First-principles data

hydroxylated wurtzite ZnO(0001), with 5.6 bridging OH per nm², surface O atom (bonded to 2 H and Zn; donating 2 H bonds to O; 0.6 Å above the adsorbate-free surface's top heavy atom) beside intact adsorbed HfCl4, coverage 0.92 per nm²
functional: r2SCAN ΔSCF on r2SCAN+rVV10 geometries
remark: its lab check passed, but had no case like this; the slab has an unscreened polarization field; a bond of the surface opens
core-hole screening contribution to the O 1s BE shift relative to the substrate signal: 1.73 eV